Task: estimate the DFT-PBEsol result for SrCa2PbO (P4/mmm).
Answer: volume per atom 23.8 Å^3/atom

Q: What does optB88-vdW give for C1 Hf1 N2 Ti2 (Imm2) (remark: doubtful: it includes the strain energy of another functional's geometry)?
A: The formation energy per atom is -1.69 eV atom⁻¹.

Q: What does DFT (r2SCAN) give for PtCuAl4 (R-3m)?
A: The formation energy per atom is -0.59 eV atom⁻¹.

Task: estimate the DFT-PBEsol result for Al1 O3 Sc1 (C2/m).
Answer: electron effective mass m* 1.31 mₑ

Q: What does PET-OMat-S (machine-learned potential) give for neutral S<sub>Pb</sub> (next to 4 S and 2 Se) in ordered PbS<sub>0.8</sub>Se<sub>0.2</sub> (C2/m) (supercell size: 30 atoms, reference: pure elements)?
A: The formation energy E<sub>f</sub> is 2.42 eV.

Q: What does DFT-PBEsol give for the (11-20) surface plane of Rh1 Ru1 (R-3m) (t<sub>film</sub> = 6.7 Å)?
A: The surface energy is 3.12 J/m2.

Q: What does DFT-PBEsol give for the (001) surface of Mg2ZnO3 (Immm) (18.1 Å film)?
A: The VBM depth below vacuum is 4.44 eV.

Q: What does HSE06@PBE give for an isolated sheet of ordered W<sub>0.5</sub>Mo<sub>0.5</sub>S<sub>0.5</sub>Te<sub>1.5</sub> (Pmc2<sub>1</sub>) (thickness 1 layer)?
A: The computed VBM–CBM gap is 1.64 eV.

Task: estimate the DFT (r2SCAN) result for a neutral F interstitial in Y3AlN4 (P-43m) (32-atom cell).
Answer: greatest distance moved by any host atom 2.128 Å

Q: What does DFT (LDA) give for an isolated sheet of Pt1 Se4 Sn1 (P2/m) (thickness 1 layer)?
A: The VBM depth below vacuum is 5.61 eV.

Q: What does DFT-PBEsol give for La<sub>Hf</sub> in C2 Hf1 Si1 (R3m) (1/7 substitution)?
A: The net spin magnetization integrated over the cell is 1 Bohr magnetons and the largest local spin magnetic moment μ<sub>spin</sub> is 0.304 Bohr magnetons.

Q: What does HSE06@PBE give for neutral Vac<sub>O</sub> (next to 3 Al) in ordered InGa<sub>0.5</sub>Al<sub>0.5</sub>O<sub>3</sub> (P-6m2) (30-atom supercell)?
A: The computed max. energy gap near E<sub>F</sub> is 1.877 eV and the computed HOMO-LUMO energy gap ΔE<sub>HL</sub> is 0.645 eV.